otherwise clean Si(001)-2×1, with one Sn atom in the nearest like top site that isn't bonded to the site, reaction H* + H* → H2(g) (recombinative desorption) at the two atoms of one dimer (Si-H and Si-H), 2.36 nm² cell; r2SCAN+rVV10 (remark: not checked against measurements); overall reaction energy, products separated 2.03 eV; surface reaction energy excluding product desorption 1.97 eV; desorption energy E_des (gaseous product) 0.06 eV
clean (0001) surface of ruthenium in comparison with amorphous HfO2 bearing 6.7 OH per square nanometer, initial uptake of tetrakis(tert-butoxo)hafnium after the inhibitor (dimethylamino)trimethylsilane (100 Pa; a layer with a one-molecule gap in each cell wherever it stays), precursor partial pressure 10 Pa; transition-state theory on r2SCAN+rVV10 (no better than guessing on published processes) (remark: this method missed its lab check on sticking probabilities; first steps on ideal surfaces, not a film's selectivity; one patch of a glass that a learned potential made; this approach missed its lab check on selectivity; uptake on HfO2 is rough; uptake on Ru(0001) may be too high); log10 of the uptake rate ratio of Ru(0001) to HfO2 at 150 °C 13.9; log10 of the uptake rate ratio of Ru(0001) to HfO2 at 250 °C 11.7
free-standing (001) slab of monoclinic (P21/c) Hf0.5Zr0.5O2 with 6 cation layers, ordering: alternating Hf/Zr planes, biaxial strain: +1.5%, adsorbates: none; r2SCAN+rVV10 (remark: not checked against measurements); specific surface energy (mean of both faces, relative to the equally strained crystal) 2.0 J m⁻²; energy with respect to strain-free monoclinic bulk (P21/c) 579.7 meV per cation; relative energy of the identically strained bulk counterpart (unstrained monoclinic P21/c bulk taken as zero) 21.1 meV per cation; magnitude of the vacuum-level step across the film 0.08 eV
ZrO2:La,Ga (antipolar Pbca, La = 3.12% of cations, Ga = 3.12% of cations, compensating V_O = 1.56% of O sites), cell and ions relaxed to zero stress, single Zr30LaGaO63 SQS cell; HSE06 on r2SCAN+rVV10 geometries (remark: not checked against measurements); calculated bandgap (counting any defect levels) 5.2 eV